First-principles data

- t-ZrO2 (101) slab in vacuum (P42/nmc, 5 cation layers), hkl in the 3.6 × 3.6 × 5.2 Å cell setting, 1 HF/45 Å² adsorbed on each face: PBEsol on r²SCAN+rVV10 geometries (remark: not checked against measurements; sensitive to the arrangement of H) magnitude of the difference between its faces' vacuum levels 0.01 eV
- free-standing (100) slab of nonpolar orthorhombic (Pbcn) Hf0.5Zr0.5O2 with 6 cation layers, 2 H2O adsorbed on each side of the slab per 30 Å² cell, Hf and Zr on alternating planes, indexed to a 4.9 × 5.7 × 5.2 Å bulk cell: LDA on r²SCAN+rVV10 geometries (remark: not checked against measurements; sensitive to the arrangement of H) magnitude of the difference between its faces' vacuum levels 0.00 eV
- free-standing (001) slab of nonpolar orthorhombic (Pbcn) HfO2 with 6 cation layers, hkl in the 4.9 × 5.7 × 5.2 Å cell setting, 1 H2O/28 Å² adsorbed on each face: PBEsol on r²SCAN+rVV10 geometries (remark: not checked against measurements; sensitive to the arrangement of H) magnitude of the difference between its faces' vacuum levels 0.01 eV
- free-standing wurtzite (P6_3mc) GaN(11-20) slab with 10 cation layers, adsorbate density 3 HF/29 Å² on each face: PBEsol on r²SCAN+rVV10 geometries (remark: not checked against measurements; some molecules are loosely bound and turn easily; sensitive to the arrangement of H) magnitude of the difference between its faces' vacuum levels 1.27 eV
- 4-cation-layer rutile (P42/mnm) TiO2(110) slab in vacuum, cell: 2×1, cell area: 38 Å², HCl uptake: 2 per face per cell: r²SCAN on r²SCAN+rVV10 geometries (remark: not checked against measurements; sensitive to the arrangement of H) magnitude of the difference between its faces' vacuum levels 0.02 eV
- isolated slab of 10 cation layers cut parallel to the (010) plane of β-Ga2O3 (space group C2/m), hkl in the 12.2 × 3.0 × 5.8 Å cell setting, 2 NH3/69 Å² adsorbed on each face: r²SCAN+rVV10 (remark: not checked against measurements; sensitive to the arrangement of H) magnitude of the difference between its faces' vacuum levels 0.00 eV